Crystal  Case  Functional  Remark  E_TS relative to the separated reactants [eV]
methylated amorphous SiO₂ with 2.8 Si-CH₃/nm² and 1.4 OH/nm² (model of SiOCH)  reaction O-H* + Hf(NMe2)4 → O-Hf(NMe2)3* + HNMe2 (Hf(NMe2)4 = tetrakis(dimethylamido)hafnium) at a full inhibitor layer of acetic acid (bound by AcOH + OH* → C2H3O2* + H2O; 0.7 per nm²), in-plane cell area 1.45 nm²  optB88-vdW//r2SCAN+rVV10  not checked against measurements; one patch of a glass that a learned potential made; the slab may have a lower form; the top may be a constrained point on the way into the layer  -0.59